Calculated properties

hexagonal cobalt(II) oxide by r²SCAN+rVV10 → largest local moment 2.30 μ_B, net magnetization 0.00 T, energy of the lowest non-ferromagnetic order relative to the ferromagnetic state -91 meV per magnetic atom [expt.: CoO (rock salt, Fm-3m): ordered moment 3.7 μB (for Co)]
rhombohedral LaAu₄Sb₂ in R3̄m by DFT (r2SCAN) → rigidity modulus 8 GPa, modulus of elasticity in tension 22 GPa